| crystal | system | method | remark | A_iso(²⁹Si) [MHz] | ²⁹Si anisotropic hyperfine parameter b (with A∥ = a + 2b) [MHz] |
|---|---|---|---|---|---|
| silicon | defect pair of a substitutional C dopant and a substitutional N dopant, charge 0, spin 1/2, about C3v symmetry, nucleus: Si with 4 Si at 2.35 to 2.36 Å, 5.54 Å from the atom with the most spin, mean of 3 alike | r2SCAN on HSE06 geometries | sensitive to the k-mesh; rough, as it's sensitive to the k-mesh; the isotropic part lacks core polarization | -6.31 | -1.75 |